Cd3MgS2Se2 (R-3m)
functional: PET-OMAD-S (machine-learned potential)
remark: without LO-TO splitting
highest zone-center phonon frequency: 284 cm⁻¹

layered hexagonal MoMgN2
functional: AM05
remark: without LO-TO splitting
highest zone-center phonon frequency: 785 cm⁻¹

Zn3HgMg2S6 (P3m1)
functional: PET-OMat-S (machine-learned potential)
remark: without LO-TO splitting
highest zone-center phonon frequency: 379 cm⁻¹

Sn3CdO4 (Amm2), on the lattice of Sn3ZnO4
functional: rVV10
remark: without LO-TO splitting
highest zone-center phonon frequency: 483 cm⁻¹

Al2GaFe3 (P4/mmm)
functional: HSE06 hybrid DFT
remark: doubtful: it relaxed to a cell whose proportions differ from the given one's by over 8%; without LO-TO splitting
highest zone-center phonon frequency: 325 cm⁻¹

Nb2Li4TlKS8 (Pm)
functional: HSE06 hybrid DFT
remark: without LO-TO splitting
highest zone-center phonon frequency: 498 cm⁻¹

Ir3CuAl4 (P4/mmm), on the lattice of Co3CuAl4
functional: GGA-PBEsol
remark: without LO-TO splitting
highest zone-center phonon frequency: 517 cm⁻¹

In2Zn3Te2 (R-3m)
functional: SevenNet-0 (machine-learned potential)
remark: doubtful: it relaxed to a cell whose proportions differ from the given one's by over 8%; without LO-TO splitting
highest zone-center phonon frequency: 225 cm⁻¹

Hg6SeTe5 (P3m1)
functional: GGA-PBEsol
remark: without LO-TO splitting
highest zone-center phonon frequency: 159 cm⁻¹

GaOsMoLi (F-43m), with the lattice vectors of LiMoOsAl
functional: GGA-PBEsol
remark: without LO-TO splitting
highest zone-center phonon frequency: 447 cm⁻¹

InMgZr2 (Pmmm)
functional: GGA-PBEsol
remark: without LO-TO splitting
highest zone-center phonon frequency: 262 cm⁻¹

SnGe3Se4 (Pm)
functional: r2SCAN+rVV10
remark: without LO-TO splitting
highest zone-center phonon frequency: 228 cm⁻¹

FeVNb (Imma), +2.4% biaxial strain parallel to (010)
functional: r2SCAN meta-GGA
remark: doubtful; without LO-TO splitting
highest zone-center phonon frequency: 381 cm⁻¹

Sc4C3 (I-43d)
functional: GGA-PBEsol
remark: without LO-TO splitting
highest zone-center phonon frequency: 591 cm⁻¹

AgCsF5 (C2/m)
functional: r2SCAN meta-GGA
remark: without LO-TO splitting
highest zone-center phonon frequency: 604 cm⁻¹

ScNbO4 (scandium orthoniobate) (F-43m)
functional: r2SCAN meta-GGA
remark: without LO-TO splitting
highest zone-center phonon frequency: 983 cm⁻¹